| Formula | Symmetry | System | Theory | Remark | Energy of substitution [eV] |
|---|---|---|---|---|---|
| Ga5AlAs4Sb2 | P1 | Pb substituting for Ga (site 3 of 5), 1 in 10 | DFT (LDA) | doubtful: it includes the strain energy of another functional's geometry | 1.42 |
| ZrTi2N3 | C2/m | Mo on the Zr site, 1 in every 5 substituted | PET-OMAD-S (machine-learned potential) | - | 3.01 |
| BaAlSi | P-6m2 | La on the Ba site, 1 in every 8 substituted | DFT-PBEsol | - | -0.46 |
| TaMoS4 | P-6m2 | I on the S site (next to 3 Ta), 1 in every 16 substituted | SevenNet-0 (machine-learned potential) | doubtful: it includes the strain energy of another functional's geometry | 0.77 |
| Ta3Ge5Si | C2 | Hf substituting for Ta (next to 7 Ge and 3 Si), 1 in 9 | DFT (r2SCAN) | - | -0.69 |
| Bi2Sb4Se2Te7 | P1 | Ge substituting for Bi (next to 2 Se and 4 Te), 1 in 4 | PET-OMAD-S+D3(BJ) (machine-learned potential) | - | 0.28 |
| zinc-blende MgSe | F-43m | In on the Mg site, 1 in every 27 substituted | DFT-PBEsol | - | 2.40 |
| GeSi3C3Sn | P3m1 | Pb substituting for Ge, 1 in 4 | DFT (LDA) | doubtful | 1.31 |